DFT results

At the PBEsol on r²SCAN+rVV10 geometries level, perovskite-phase BaZrO3 with 2 nitrogen substituted for oxygen and 1 oxygen vacancy for every 8 formula units (lowest in energy of the configurations tested, no applied stress, space group Pm, referred to pseudocubic axes a ≤ b ≤ c) (remark: this method missed its lab check) shows an optical permittivity along a of 5.08, an optical permittivity along b of 5.28 and an optical permittivity along c of 5.23. According to PBEsol on r²SCAN+rVV10 geometries, the 8-formula-unit SrZrO3 perovskite supercell with 1 Ge substituted for Zr (sp. gr. P-1, zero applied stress, pseudo-cubic basis with c ≥ b ≥ a) (remark: this method missed its lab check) has an optical permittivity along a of 4.64, an optical permittivity along b of 4.65 and an optical permittivity along c of 4.66. According to DFT-LDA, a (111) superlattice of perovskite CaTiO3 and CaHfO3 (2 and 2 cation planes in turn, stress-free, space group Pc, pseudocubic axes a ≤ b ≤ c) (remark: the same calculation in PBEsol on the r2SCAN+rVV10 structure missed its lab check) has an optical permittivity along a of 5.26, an optical permittivity along b of 5.30 and an optical permittivity along c of 5.30. At the DFT (PBEsol) level, (La, Ga) co-substituted perovskite BaTiO3 (4 La on Ba sites and 4 Ga on Ti sites per 8 formula units) (monoclinic Cc, single special quasirandom structure at zero stress, pseudocubic axes a ≤ b ≤ c) (remark: the same calculation in PBEsol on the r2SCAN+rVV10 structure missed its lab check) shows an optical permittivity along a of 5.64, an optical permittivity along b of 5.64 and an optical permittivity along c of 5.69. At the DFT-LDA level, perovskite BaZrO3 with 1 Y for Zr and 1 Nb for Zr in 8 formula units (lowest arrangement found, stress-free, space group P4/m, pseudocubic axes a ≤ b ≤ c) (remark: the same calculation in PBEsol on the r2SCAN+rVV10 structure missed its lab check) shows an optical permittivity along a of 4.93, an optical permittivity along b of 4.93 and an optical permittivity along c of 5.00. At the DFT-LDA level, perovskite BaTiO3 with 2 Na for Ba and 2 Nb for Ti in 8 formula units (one quasi-random cell, stress-free, space group Cm, pseudocubic axes a ≤ b ≤ c) (remark: the same calculation in PBEsol on the r2SCAN+rVV10 structure missed its lab check) shows an optical permittivity along a of 6.17, an optical permittivity along b of 6.17 and an optical permittivity along c of 5.78. According to DFT-LDA, perovskite-phase SrZrO3 with 1 zirconium substituted for strontium and 1 strontium vacancy for every 8 formula units (lowest-energy arrangement found, fully relaxed cell, space group Pmm2, pseudocubic a ≤ b ≤ c) (remark: the same calculation in PBEsol on the r2SCAN+rVV10 structure missed its lab check) has an optical permittivity along a of 4.74, an optical permittivity along b of 4.63 and an optical permittivity along c of 4.66. At the PBEsol on r²SCAN+rVV10 geometries level, perovskite-phase SrZrO3 with 2 bismuth substituted for strontium and 1 strontium vacancy for every 8 formula units (lowest in energy of the configurations tested, no applied stress, space group Pm, referred to pseudocubic axes a ≤ b ≤ c) (remark: this method missed its lab check) shows an optical permittivity along a of 5.14, an optical permittivity along b of 4.85 and an optical permittivity along c of 4.99. At the DFT (PBEsol) level, a (101)-oriented TiO2/SiO2 superlattice in the rutile structure (3 cation planes alternating with 1, zero external stress, symmetry P21/c, a, b, c directions of undistorted rutile) (remark: the same calculation in PBEsol on the r2SCAN+rVV10 structure missed its lab check) shows an optical permittivity along a of 6.21, an optical permittivity along b of 6.35 and an optical permittivity along c of 7.28. According to DFT-LDA, perovskite CaTiO3 with 1 Zn substituting for Ti and 1 O vacancy per 8 formula units (most favorable arrangement found, cell and ions relaxed, space group P1, referred to pseudo-cubic axes a ≤ b ≤ c) (remark: the same calculation in PBEsol on the r2SCAN+rVV10 structure missed its lab check) has an optical permittivity along a of 5.85, an optical permittivity along b of 5.74 and an optical permittivity along c of 5.88. At the DFT (PBEsol) level, rock-salt MgO with 1 Ge for Mg and 1 Mg vacancy in 16 formula units (lowest arrangement found, stress-free, space group I4/mmm, pseudocubic axes a ≤ b ≤ c) (remark: the same calculation in PBEsol on the r2SCAN+rVV10 structure missed its lab check) shows an optical permittivity along a of 3.24, an optical permittivity along b of 3.24 and an optical permittivity along c of 3.21. At the PBEsol on r²SCAN+rVV10 geometries level, a perovskite BaTiO3 supercell of 8 formula units with 1 Ti replaced by Sc and another 1 by Nb (lowest-energy config. found, stress = 0, SG Cm, pseudocubic a ≤ b ≤ c) (remark: this method missed its lab check) shows an optical permittivity along a of 5.79, an optical permittivity along b of 5.79 and an optical permittivity along c of 5.54. At the DFT-LDA level, Ruddlesden-Popper Ba4Ti3O10 ((001) film at 0% biaxial strain, space group Fmm2, the ideal Ruddlesden-Popper cell's axes a ≤ b) (remark: the same calculation in PBEsol on the r2SCAN+rVV10 structure missed its lab check) shows an optical permittivity along a of 5.87, an optical permittivity along b of 5.87 and an optical permittivity along c of 5.75. At the DFT (PBEsol) level, perovskite-phase BaZrO3 with 2 yttrium substituted for barium and 1 barium vacancy for every 8 formula units (lowest-energy arrangement found, fully relaxed cell, space group Pmm2, pseudocubic a ≤ b ≤ c) (remark: the same calculation in PBEsol on the r2SCAN+rVV10 structure missed its lab check) shows an optical permittivity along a of 4.77, an optical permittivity along b of 4.88 and an optical permittivity along c of 4.86. According to DFT-LDA, perovskite BaTiO3 with 4 Na for Ba and 4 Ta for Ti in 8 formula units (one quasi-random cell, stress-free, space group Cc, pseudocubic axes a ≤ b ≤ c) (remark: the same calculation in PBEsol on the r2SCAN+rVV10 structure missed its lab check) has an optical permittivity along a of 5.66, an optical permittivity along b of 5.54 and an optical permittivity along c of 5.54. According to DFT (PBEsol), NaCl-type MgO supercell (16 f.u.) with 1 Sc and 1 Li substituting for Mg (lowest-energy configuration found, zero stress, space group I4/mmm, pseudocubic axes with a ≤ b ≤ c) (remark: the same calculation in PBEsol on the r2SCAN+rVV10 structure missed its lab check) has an optical permittivity along a of 3.31, an optical permittivity along b of 3.31 and an optical permittivity along c of 3.32. According to PBEsol on r²SCAN+rVV10 geometries, rock-salt MgO with 2 Al for Mg and 2 Li for Mg in 16 formula units (lowest arrangement found, stress-free, space group P4/mmm, pseudocubic axes a ≤ b ≤ c) (remark: this method missed its lab check) has an optical permittivity along a of 3.15, an optical permittivity along b of 3.15 and an optical permittivity along c of 3.15. At the DFT (PBEsol) level, perovskite BaTiO3 with 1 Zn substituting for Ti and 1 O vacancy per 8 formula units (lowest-energy config. found, stress = 0, SG Cm, pseudocubic a ≤ b ≤ c) (remark: the same calculation in PBEsol on the r2SCAN+rVV10 structure missed its lab check) shows an optical permittivity along a of 5.89, an optical permittivity along b of 5.89 and an optical permittivity along c of 5.56. At the DFT (PBEsol) level, a perovskite BaZrO3 supercell of 8 formula units with 1 Zr replaced by Mg and another 1 by W (lowest-energy configuration found, zero stress, space group C2/m, pseudocubic axes with a ≤ b ≤ c) (remark: the same calculation in PBEsol on the r2SCAN+rVV10 structure missed its lab check) shows an optical permittivity along a of 4.96, an optical permittivity along b of 4.96 and an optical permittivity along c of 4.94. At the PBEsol on r²SCAN+rVV10 geometries level, La-substituted rutile TiO2 with interstitial lithium (8-f.u. supercell, 2 La_Ti, 2 Li_i) (most stable configuration found, cell and ions fully relaxed, P1 symmetry, ideal rutile axes (a ≤ b)) (remark: this method missed its lab check; the rutile cell is partly reconstructed) shows an optical permittivity along a of 4.92, an optical permittivity along b of 4.81 and an optical permittivity along c of 5.07. At the DFT-LDA level, (Ba, Hf) co-substituted perovskite SrTiO3 (6 Ba on Sr sites and 6 Hf on Ti sites per 8 formula units) (unstressed Cm phase, single quasi-random configuration, pseudocubic frame with a ≤ b ≤ c) (remark: the same calculation in PBEsol on the r2SCAN+rVV10 structure missed its lab check) shows an optical permittivity along a of 5.02, an optical permittivity along b of 5.02 and an optical permittivity along c of 4.87. According to PBEsol on r²SCAN+rVV10 geometries, perovskite SrTiO3 with 1 Bi for Sr and 1 Na for Sr in 8 formula units (lowest arrangement found, stress-free, space group P1, pseudocubic axes a ≤ b ≤ c) (remark: this method missed its lab check; functionals give different space groups) has an optical permittivity along a of 6.39, an optical permittivity along b of 6.29 and an optical permittivity along c of 5.93. At the DFT (PBEsol) level, LaLuO3 perovskite (pseudomorphic (111) layer, equibiaxial strain +2%, crystal symmetry P21/c, pseudocubic axis convention a ≤ b ≤ c) (remark: the same calculation in PBEsol on the r2SCAN+rVV10 structure missed its lab check) shows an optical permittivity along a of 4.70, an optical permittivity along b of 4.70 and an optical permittivity along c of 4.49.